Calculated properties

Compound	Case	Functional	Remark	Energy change on moving the solute from a substitutional site in bulk Ru to the free-surface site where cleavage leaves it [eV]
Al at the (10-12)[1-210] symmetric tilt grain boundary in hcp Ru	one solute atom per 0.69 nm²	r2SCAN meta-GGA	not checked against measurements	-0.85